First-principles data

Crystal  Case  Method  Result
the product complex of the gas-phase ligand exchange TiHCl3 + AlH3 → TiH2Cl2 + AlH2Cl  singlet  ωB97X-D3(BJ)  Ti-Cl distance (bond that the reaction breaks) 3.98 Å; Ti-Cl Mayer bond order (bond that the reaction breaks) 0.03; Al-H distance (bond that the reaction breaks) 1.74 Å; Al-H Mayer bond order (bond that the reaction breaks) 0.43; Ti-H distance (bond that the reaction forms) 1.79 Å; Ti-H Mayer bond order (bond that the reaction forms) 0.50
the product complex of the gas-phase abstraction TiCpCl3 + GeH3 → TiCpCl2 + GeH3Cl  doublet  ωB97X-D3(BJ)  Ti-Cl distance (bond that the reaction breaks) 2.55 Å; Ti-Cl Mayer bond order (bond that the reaction breaks) 0.41; Ge-Cl distance (bond that the reaction forms) 2.22 Å; Ge-Cl Mayer bond order (bond that the reaction forms) 0.78